DFT results

LDA on r²SCAN+rVV10 geometries gives a free-standing (101) film of 4 cation layers cut from anatase (I41/amd) TiO2 (2×1 cell, with 2 × (O replaced by 2 F) on each face per 39 Å² cell) (remark: not checked against measurements; these methods wrongly put other TiO2 phases below rutile) an energy relative to the bulk rutile (P42/mnm) phase and free HF and H2O at 0 K of -188.2 meV per cation and a ΔE_bulk of the parent crystal vs. rutile (P42/mnm) of -35.8 meV per cation.